Computed values

crystal, system, theory, remark, initial-state O 1s core-level shift (CLS) from the mean O binding energy in the defect-free film [eV], "O 1s binding energy shift in the initial-state approximation, relative to the same atom without the defect [eV]"
non-crystalline Ga-Zn oxide of metal composition Ga:Zn = 1:1, "O atom (bonded to 2 Ga and 1 Zn; 3.38 Å from the defect) at an O vacancy (charge +2; the missing O was bonded to 1 Ga and 3 Zn; nearest metals Ga at 2.1 Å, Zn at 2.2 Å, Zn at 2.3 Å, Zn at 2.4 Å and Zn at 3.7 Å)", r2SCAN meta-GGA, "not checked against measurements; a learned potential made the glass; without the cell's charged background, about 0.2 eV higher per unit of positive charge; with the core hole its sign may differ", 0.68, 0.34
amorphous In-Ga-Zn oxide (In:Ga:Zn = 2:1:3), "O atom (bonded to 1 In, 2 Ga and 1 Zn; 2.47 Å from the defect) at interstitial H (charge +1; as a hydroxyl; nearest metals Zn at 2.4 Å, Ga at 2.4 Å, In at 2.4 Å, Zn at 2.6 Å and In at 2.7 Å)", r2SCAN meta-GGA, "not checked against measurements; a learned potential made the glass; includes a lasting rearrangement of the glass; without the cell's charged background, about 0.2 eV higher per unit of positive charge; with the core hole its sign may differ", 0.44, -0.23
non-crystalline Ga-Zn oxide of metal composition Ga:Zn = 5:1, "O atom (bonded to 3 Ga; 2.99 Å from the defect) at an O vacancy holding two H (charge +2; as one H on metal and a hydroxyl; the missing O was bonded to 3 Ga; nearest metals Ga at 1.8 Å, Ga at 1.8 Å, Ga at 2.5 Å, Ga at 3.3 Å and Ga at 3.4 Å)", r2SCAN meta-GGA, "not checked against measurements; a learned potential made the glass; without the cell's charged background, about 0.2 eV higher per unit of positive charge; with the core hole its sign may differ", 0.49, 0.29
amorphous indium gallium zinc oxide with an atomic ratio of In:Ga:Zn = 2:3:1, "O atom (bonded to 1 In, 1 Ga and 1 Zn; 2.82 Å from the defect) at an O vacancy holding one H (charge -1; as H on metal; the missing O was bonded to 3 In; nearest metals In at 1.8 Å, In at 2.3 Å, In at 2.5 Å, Zn at 2.9 Å and Ga at 3.0 Å)", r2SCAN meta-GGA, "not checked against measurements; a learned potential made the glass; metals trap two of the electrons, and in HSE06 such forms are almost never as stable as charge +1; without the cell's charged background, about 0.2 eV higher per unit of positive charge; with the core hole its sign may differ", -0.14, 0.00
amorphous indium gallium zinc oxide with an atomic ratio of In:Ga:Zn = 3:1:1, "O atom (bonded to 4 In; to 3 In without the defect; 2.93 Å from the defect) at an O vacancy (charge +2; the missing O was bonded to 2 In and 2 Zn; nearest metals In at 2.0 Å, In at 2.2 Å, Zn at 2.6 Å, Zn at 2.9 Å and Zn at 3.1 Å)", r2SCAN meta-GGA, "not checked against measurements; a learned potential made the glass; includes a lasting rearrangement of the glass; without the cell's charged background, about 0.2 eV higher per unit of positive charge; with the core hole its sign may differ", 0.56, 0.25
amorphous indium gallium zinc oxide with an atomic ratio of In:Ga:Zn = 5:1:3, "O atom (bonded to 3 In and 1 Zn; 3.32 Å from the defect) at an O vacancy with one H 2.5 Å away (charge -1; as H on metal; the missing O was bonded to 2 In, 1 Ga and 1 Zn; the metals nearest to the vacant site are In at 1.8 Å, In at 1.9 Å, In at 2.7 Å, In at 3.3 Å and Ga at 3.6 Å)", r2SCAN meta-GGA, "not checked against measurements; a learned potential made the glass; it may ionize in a larger cell; metals trap two of the electrons, and in HSE06 such forms are almost never as stable as charge +1; without the cell's charged background, about 0.2 eV higher per unit of positive charge; with the core hole its sign may differ", -0.02, -0.11
amorphous In-Ga oxide (In:Ga = 1:1), "O atom (bonded to 2 In and 2 Ga; 2.72 Å from the defect) at interstitial H (charge -1; as a hydroxyl; nearest metals Ga at 2.3 Å, Ga at 2.6 Å, In at 2.6 Å, Ga at 2.7 Å and In at 2.7 Å)", r2SCAN meta-GGA, "not checked against measurements; a learned potential made the glass; metals trap two of the electrons, and in HSE06 such forms are almost never as stable as charge +1; includes a lasting rearrangement of the glass; without the cell's charged background, about 0.2 eV higher per unit of positive charge; with the core hole its sign may differ", 0.28, 0.08
amorphous indium gallium zinc oxide with an atomic ratio of In:Ga:Zn = 1:1:4, "O atom (bonded to 2 In and 1 Zn; 3.41 Å from the defect) at an O vacancy holding one H (charge -1; as H on metal; the missing O was bonded to 1 Ga and 2 Zn; nearest metals Zn at 1.4 Å, Ga at 1.8 Å, Zn at 2.0 Å, Zn at 3.4 Å and In at 3.6 Å)", r2SCAN meta-GGA, "not checked against measurements; a learned potential made the glass; it may ionize in a larger cell; metals trap two of the electrons, and in HSE06 such forms are almost never as stable as charge +1; without the cell's charged background, about 0.2 eV higher per unit of positive charge; with the core hole its sign may differ", -0.28, -0.03
amorphous indium gallium zinc oxide with an atomic ratio of In:Ga:Zn = 1:3:6, "O atom (bonded to 1 Ga and 3 Zn; 3.63 Å from the defect) at an O vacancy (charge 0; the missing O was bonded to 4 Zn; nearest metals Zn at 1.6 Å, Zn at 1.8 Å, Zn at 1.9 Å, Zn at 2.6 Å and Ga at 3.5 Å)", r2SCAN meta-GGA, not checked against measurements; a learned potential made the glass; with the core hole its sign may differ, 0.20, -0.17
non-crystalline In-Ga oxide of metal composition In:Ga = 1:5, "O atom (bonded to 1 In and 2 Ga; 2.64 Å from the defect) at an O vacancy with one H 2.8 Å away (charge -1; as H on metal; the missing O was bonded to 3 Ga; the metals nearest to the vacant site are Ga at 1.5 Å, Ga at 1.7 Å, Ga at 2.2 Å, Ga at 3.2 Å and Ga at 3.3 Å)", r2SCAN meta-GGA, "not checked against measurements; a learned potential made the glass; metals trap two of the electrons, and in HSE06 such forms are almost never as stable as charge +1; without the cell's charged background, about 0.2 eV higher per unit of positive charge; with the core hole its sign may differ", 0.01, -0.27
non-crystalline In-Zn oxide of metal composition In:Zn = 2:1, "O atom (bonded to 4 In; 3.50 Å from the defect) at an O vacancy holding one H (charge -1; as H on metal; the missing O was bonded to 2 In and 1 Zn; nearest metals In at 1.4 Å, In at 2.0 Å, Zn at 3.1 Å, Zn at 3.2 Å and In at 3.7 Å)", r2SCAN meta-GGA, "not checked against measurements; a learned potential made the glass; metals trap two of the electrons, and in HSE06 such forms are almost never as stable as charge +1; includes a lasting rearrangement of the glass; without the cell's charged background, about 0.2 eV higher per unit of positive charge; with the core hole its sign may differ", 0.10, -0.24
amorphous indium gallium zinc oxide with an atomic ratio of In:Ga:Zn = 1:3:2, "O atom (bonded to 1 In and 2 Ga; 2.43 Å from the defect) at interstitial H (charge -1; as a hydroxyl; nearest metals Ga at 2.4 Å, Ga at 2.7 Å, Ga at 2.7 Å, In at 2.7 Å and In at 2.8 Å)", r2SCAN meta-GGA, "not checked against measurements; a learned potential made the glass; metals trap two of the electrons, and in HSE06 such forms are almost never as stable as charge +1; without the cell's charged background, about 0.2 eV higher per unit of positive charge; with the core hole its sign may differ", -0.31, -0.57